compound; symmetry; system; functional; remark; result
CHC(O)CHCO* → CC(O)CHCO* + H* on Rh(100); -; -; harmonic transition-state theory on optB88-vdW//rev-vdW-DF2; the same calculation in rev-vdW-DF2 missed its lab check on barriers; "log10 of the forward rate constant in s⁻¹ at 200 °C 7.0; log10 of the forward rate constant in s⁻¹ at 300 °C 8.3; log10 of the forward rate constant in s⁻¹ at 400 °C 9.1; log10 of the reverse reaction rate per site in s⁻¹ at unit coverages and 300 °C 7.2"
the gas-phase silylation InCl3 + Si2Cl6 → In(SiCl3)Cl2 + SiCl4; -; -; r2SCAN-D4//ωB97X-D3(BJ); not checked against measurements; heat of reaction ΔH at 298 K -22.3 kJ/mol
low quartz (silica); -; complex of a Li interstitial defect and Mg on the Si site, charge 0, spin 1/2, about C1 symmetry, nucleus: Si with 4 O at 1.60 to 1.63 Å, 3.32 Å from the atom with the most spin; PBEsol on HSE06 geometries; -; Voronoi spin population of the atom 0.000 electrons
3R-MoS2; R3m; Be on Mo's site, in the growth that favours it most, with chemical potentials relative to the elements of -2.47 eV for Be and -2.97 eV for Mo; r2SCAN+rVV10 with HSE06 band edges; "a lower state may be missing; not checked against measurements"; "E_f(q = -1, EF = E_VBM) 4.73 eV; E_f(q = -2, EF = E_VBM) 5.66 eV; defect formation energy at mid-gap 4.01 eV"
H3PO4-facilitated splitting of the BF2-OSi(OH)3 cluster (borosilicate glass model) at its B-O linkage by a water molecule in aqueous medium; -; plus 3 explicit H2O, etchant conc. 1 M, proceeding associatively; LC-ωPBE-D3(BJ)/SMD//B3LYP-D4; "this method missed its lab check; a deeper minimum may come first, from which it would be higher"; "largest free energy barrier at 25 °C measured from the reactants or any preceding minimum 50.6 kJ/mol; lg(k/s⁻¹) per bond from Eyring theory at 25 °C and c(etchant) = 1 mol/L 3.9"
A-type lanthanum oxide; -; complex of a H interstitial defect and Si on the La site, charge state -2; DFT-r2SCAN; -; "O Bader charge (one atom, 4.1 Å from the defect center) -1.36 e; O Bader charge (one atom, 4.3 Å from the defect center) -1.34 e; La Bader charge (one atom, 4.4 Å from the defect center) 2.07 e; La Bader charge (one atom, 4.5 Å from the defect center) 2.07 e; La Bader charge (one atom, 4.7 Å from the defect center) 2.08 e; O Bader charge (one atom, 4.9 Å from the defect center) -1.36 e"
aluminum nitride (AlN); -; complex of Hf on the Al site and Ge on the Al site, charge +1, spin 1/2, about C1 symmetry, nucleus: N with 3 Al at 1.89 to 1.91 Å and 1 Ge at 1.92 Å, 1.92 Å from the atom with the most spin; r2SCAN on HSE06 geometries; "this charge is never the stable one; in a test radical the isotropic part was over 25% off the all-electron value"; "isotropic ¹⁴N hfcc 40.9 MHz; dipolar hyperfine coupling T of ¹⁴N (A∥ = A_iso + 2T) 3.65 MHz"
bare Ru(0001) surface; -; "band of the symmetric Ru-C stretch of C bonded to two C and three Ru (mixed with the Ru-C stretch of CH bonded to two C and Ru; one mode per cell) at the reacting site after the step C5H5* → C5H4* + H* (earlier: Cp is adsorbed alone), slab model with a cell area of 1.0 nm²"; r2SCAN+rVV10; "such values missed their lab check in r2SCAN+rVV10; the product may have lower forms"; "harmonic vibrational frequency 411 1/cm; harmonic frequency ω of the deuterated analog (D for H) 399 1/cm"
H loss from CH3CH(CH2)CH3* to give CH3C(CH2)CH3* and H* on the Al-terminated (001) facet of θ-CuAl2 already covered by 8.2 N adatoms per nm²; -; periodic surface cell of 1.46 square nanometres; r2SCAN+rVV10//rev-vdW-DF2; "the same calculation in rev-vdW-DF2 missed its lab check on clean surfaces' barriers; the surface itself rearranges; the layer rearranges into a higher form than its reference, and a lower one may exist; the layer rearranges into a lower form than its reference; the layer has a lower arrangement that the search missed; the search may have missed a lower arrangement of the layer; may include a further rebuilding of the surface"; reverse activation barrier from the separately adsorbed products 1.05 eV
2H-WSe2; P63/mmc; Ti on W's site, with the pure elements as reservoirs; DFT-HSE06; "a hybrid suits this metal reservoir poorly; not checked against measurements"; E_f(q = -2, EF = E_VBM) 0.24 eV
I-covered Nb(110) at a coverage of 3.3 I atoms/nm², starting from the clean surface; -; reaction HI(g) → I(surface) + 1/2 H2(g), in-plane supercell area: 0.92 nm2; rev-vdW-DF2//r2SCAN+rVV10; r2SCAN+rVV10 missed its lab check; mean energy change of the reaction on going from zero to this coverage -2.91 eV
Ga-Zn-O in the amorphous phase (Ga:Zn at. ratio 5:1); -; "O atom (bonded to 3 Ga and 1 Zn; to 3 Ga without the defect; 3.78 Å from the defect) at interstitial H (charge -1; as a hydroxyl; nearest metals Ga at 2.4 Å, Ga at 2.6 Å, Ga at 2.7 Å, Zn at 3.0 Å and Ga at 3.2 Å)"; LAK on r2SCAN geometries; "such values missed their lab check; a learned potential made the glass; metals trap two of the electrons"; oxygen-17 quadrupolar coupling C_Q 4.44 MHz
parallel two-layer stack with PtSe2 (AbC) below and MgCl2 (BcA) above; -; registry given bottom first, anions in caps, strained to a shared lattice constant a; DFT (LDA); not checked against measurements; "interlayer sliding energy measured from the AbC AbC registry -3.95 meV per unit cell; vertical distance between the nearest atomic planes of adjacent layers 3.044 angstrom; ΔV (top vacuum − bottom vacuum) 163.0 mV; interlayer shear mode (SM) frequency for rigid layers 18.2 1/cm; interlayer breathing mode of rigid layers 35.3 1/cm"
a parallel bilayer of Bi2Te3 midway between AbCaB CaBcA and AbCaB AbCaB stacking; -; sites lettered from the bottom, anions in capitals; DFT (LDA); not checked against measurements; "energy relative to AbCaB CaBcA stacking 85.79 meV per unit cell; vertical distance between the nearest atomic planes of adjacent layers 2.921 angstrom"
aqueous cleavage of the Si-O bond of Si(OSiH3)2(O⁻)-OSiH3 (a cluster model of SiO2 in an alkali) by HF with H3O⁺; -; microsolvated by 3 additional H2O, c(preassociated etchant) = 1 mol/L, associative path; ωB97M-V/C-PCM//B3LYP-D4; this method missed its lab check; "Gibbs free energy of the reactant complex relative to the separated reactants at 25 °C -102.5 kJ/mol; ΔG_TS1 referenced to the separate reactants (Si–F bond making and H transfer, T = 25 °C) -58.4 kJ/mol; G(first intermediate, adduct) − G(separated reactants) at 25 °C -76.7 kJ/mol; ΔG(separated reactants → adduct Int2) at 25 °C -78.2 kJ/mol; Gibbs free energy of the product complex relative to the separated reactants at 25 °C -102.2 kJ/mol"
AlH2(CH3) on Al/Cu-terminated η2-CuAl(001) (axis setting b < c < a); -; -; detailed balance with unit sticking on r2SCAN+rVV10//rev-vdW-DF2; the same calculation in rev-vdW-DF2 missed its lab check on binding energies; "log10 of the thermal desorption rate constant k_des in s⁻¹ at 200 °C -8.0; log10 of the thermal desorption rate constant k_des in s⁻¹ at 300 °C -3.6; log10 of the thermal desorption rate constant k_des in s⁻¹ at 400 °C -0.5"
amorphous In-Ga oxide (In:Ga = 1:1); -; "In atom (with a share of the trapped electrons; neighbours O at 2.09, 2.22, 2.24 and 2.27 Å; nearest metal Ga at 2.66 Å; 2.82 Å from the defect) at an O vacancy holding one H (charge -1; as H on metal; the missing O was bonded to 1 In and 2 Ga; nearest metals Ga at 2.0 Å, Ga at 2.2 Å, In at 2.3 Å, In at 2.8 Å and In at 3.5 Å)"; LAK ΔSCF on r2SCAN geometries; "not checked against measurements; a learned potential made the glass; metals trap two of the electrons, and in HSE06 such forms are almost never as stable as charge +1; includes a lasting rearrangement of the glass; without the cell's charged background, about 0.2 eV higher per unit of positive charge"; XPS chemical shift ΔEb of the In 3d level relative to its mean in the defect-free film -0.26 eV
diniobium nitride (Nb2N); P-31m; Be on the N site, most stable of the symmetry-inequivalent sites, chemical-potential limits from the pure elements or the onset of spontaneous vacancies, other compounds neglected; optB86b-vdW on r2SCAN geometries; not checked against measurements; "solution energy of Be under Nb-rich conditions, relative to bulk Be 1.02 eV; solution energy of Be under N-rich conditions, relative to bulk Be 4.17 eV"
a-ZrO2 between two TiN(001) contacts (5.2 extra O/nm²); -; "Ti atom (bonded to 5 N at 1.92 to 2.14 Å; 2.2 Å from the defect's centre; 0.3 Å into the electrode from the electrode's outer plane) at an O vacancy (1.9 Å into the amorphous ZrO2 from the electrode's outer plane) in a stack"; PBEsol ΔSCF on r2SCAN geometries; "atoms' shifts narrowly missed their lab check; one small model of the interface; a lower structure may be missing"; "Ti 2p3/2 XPS peak position in binding energy (EF = 0, calibrated to one measured peak) 455.66 eV; Ti 2p core-level shift (CLS) referenced to the mean binding energy within the electrode in the absence of the defect 0.13 eV; initial-state contribution to the Ti 2p core-level shift relative to the mean line position inside the electrode without the defect 0.09 eV; contribution of final-state effects to the titanium 2p XPS shift from the mean peak position inside the electrode of the defect-free system 0.04 eV"
thermal ALD of Ni on Ni(111) from Ni(tmeda)Cl2, then HI, then H2; -; doses: 10 Pa for 2 s then 100 Pa for 10 s then 100 Pa for 10 s, with 5 s purges, tmeda: tetramethylethylenediamine; a mean-field microkinetic model on optB88-vdW//rev-vdW-DF2 (worse than guessing on published processes); "this model missed its lab check; the model has no sink for the precursor's carbon, so any that stays limits growth"; ALD window start temperature (temperature scan 50 to 400 °C) 150 °C
substrate-free Hf0.5Zr0.5O2 film 6 cation layers thick, cut parallel to the (111) plane of the monoclinic P21/c crystal; -; Hf and Zr in alternate planes, bare, doped with 2 La for Hf and 1 O vacancy per 49 Å² cell, dopants in the middle layers; PBEsol on r2SCAN+rVV10 geometries; not checked against measurements; "E_sol (from h-La2O3, releasing m-HfO2) 0.780 eV per La; magnitude of the change in the vacuum-level step ΔE_vac due to doping 0.47 eV"
reaction Ru(dmbd)(CO)3* → Ru(dmbd)(CO)2* + CO* on Al-terminated RuAl(100) precovered with 6.2 CH3 per nm²; -; 1.61 nm² cell, dmbd: 2,3-dimethylbutadiene; harmonic transition-state theory on RPBE//rev-vdW-DF2; "the barrier may be too high, as the path starts above the reactants' lowest state; a lower path may have been missed; DFT didn't follow the whole path; may be too fast, as any rise to the separated fragments isn't counted"; log₁₀ of the reaction probability per gas-surface collision at 300 °C, without blocking by the layer -37.1
amorphous In-Ga oxide (In:Ga = 3:1); -; In atom (bonded to 6 O at 2.16 to 2.27 Å), defect-free, quenched sample 8; DFT-r2SCAN; "such values missed their lab check, which had only other elements; a learned potential made the glass"; "nuclear quadrupole interaction constant C_Q(¹¹⁵In) 106 MHz; quadrupolar asymmetry parameter ηQ 0.63"
bare monoclinic-phase HfO2 (001) substrate; -; "surface Hf atom (bonded to 6 O; 0.8 Å below the adsorbate-free surface's top heavy atom) beside intact adsorbed HCOOH, adsorbate coverage of 0.95 per nm²"; r2SCAN+rVV10; "the surface is metastable, as it has a lower form; at best metastable, as a reacted form is lower; a bond of the surface opens"; "shortest Hf–O bond 2.03 angstrom; longest Hf-O bond distance 2.22 angstrom"
Al(C2H5)(acac) adsorbed on Al-terminated NiAl(100); -; acac: acetylacetonate; rev-vdW-DF2; -; "Bader net charge Q_ads -2.39 e; adsorption-induced work function shift Δφ for a surface area of 1.49 nm² per adsorbate -0.26 eV; upper end of the adsorbate's harmonic vibrational spectrum 3030 1/cm"
oxygen interstitial near the interface between monoclinic ZrO2(001) and amorphous SiO2; -; 3.6 Å into the monoclinic ZrO2 from interface 1, bonded to 1 O + 3 Zr at charge +2, bonded to 3 Zr at charge -2, Fermi level at the VBM of monoclinic ZrO2, against O2 molecules; DFT-HSE06; "one site in one model; includes a wider rearrangement of the stack; the defect moves or rebonds away from this site; its depth differs with its charge; not checked against measurements"; formation energy, charge state -2 5.05 eV
Nb interstitial in a-W2C; -; relaxed from the largest voids, site-averaged; RPBE on r2SCAN geometries; "not checked against measurements; a learned potential made the glass; an estimate, as the glass settled further at some sites"; E_sol (ref. bulk Nb) 0.25 eV
Ga-Zn-O in the amorphous phase (Ga:Zn at. ratio 2:1); -; "O atom (bonded to 2 Ga and 1 Zn; 3.14 Å from the defect) at an O vacancy holding one H (charge -1; as H on metal; the missing O was bonded to 3 Ga; nearest metals Ga at 1.5 Å, Ga at 1.7 Å, Ga at 2.1 Å, Zn at 3.6 Å and Ga at 3.6 Å)"; DFT-r2SCAN; "not checked against measurements; a learned potential made the glass; metals trap two of the electrons; without the cell's charged background, about 0.2 eV higher per unit of positive charge; with the core hole its sign may differ"; "initial-state oxygen 1s core-electron binding energy minus its mean value in the film without defects -0.22 eV; initial-state ΔBE(O 1s) vs. the same atom without the defect -0.34 eV"
InAlP2 (P-4m2) with S on 3.12% of the P sites (6.8×10²⁰ cm⁻³); -; ordered alloy, periodic array of neutral dopants, at the undoped r2SCAN lattice, no spin-orbit coupling; HSE06 on r2SCAN geometries; not checked against measurements; "ΔEC on doping, lowest sublevel of the split edge -0.161 eV; spectral weight of the lowest level of the split conduction band edge 42 %; E(2nd-lowest split CBM level, doped) − E_CBM(undoped) 0.003 eV; fraction of conduction-band-edge spectral weight in the second lowest of the split levels 50 %"
isolated Au adatom at the B-type step (triangular microfacet) on Mg(0001); -; -; transition-state theory on RPBE with r2SCAN+rVV10's prefactor; "the same calculation in r2SCAN+rVV10 missed its lab check on barriers; the adatom is metastable, as it's lower once it enters or rearranges the surface"; "step-edge diffusion hop rate per path along the lower side of the step at 25 °C 2e+07 s⁻¹; step-edge diffusion hop rate per path along the lower side of the step at 100 °C 1.9e+08 s⁻¹; step-edge diffusion hop rate per path along the lower side of the step at 250 °C 2.4e+09 s⁻¹; step-edge diffusion hop rate per path along the lower side of the step at 400 °C 1e+10 s⁻¹"
N on O's site with added H near the interface of amorphous HfO2 on amorphous In2O3; -; 0.6 Å into the amorphous In2O3 from interface 1; DFT-HSE06; "one site in one model; includes a wider rearrangement of the stack; a lower state of another sort isn't counted; the passivant doesn't stay bonded at the defect; an unsure charge correction; its depth differs with its charge; not checked against measurements"; "detachment energy of hydrogen as a free atom, with the charge state staying at +5 2.86 eV; energy released on binding a free H atom, with the Fermi level at the valence-band maximum of amorphous In2O3 5.42 eV; energy required to remove the H atom to a free atom, with the Fermi level at midgap of amorphous In2O3 4.41 eV"
P on Cl's site in free-standing monolayer ZrNCl (β); -; -; r2SCAN+rVV10+SOC; such values missed their lab check; "charge-state transition level (2+/1+) referenced to the VBM -0.06 eV; charge-state transition level (2+/1+) under the CBM 2.25 eV; absolute (+2/+1) transition level (vacuum level = 0) -7.00 eV; charge-state transition level (1+/0) referenced to the VBM 1.09 eV; charge-state transition level (1+/0) under the CBM 1.10 eV; absolute (+1/0) transition level (vacuum level = 0) -5.86 eV"